First-principles data

formula & symmetry & case & method & γ$_{surf}$ [J/m2] \\
\hline
CaCu2Al & P63/mmc & (10-10) surface, 7.3 Å film & r2SCAN & 1.45 \\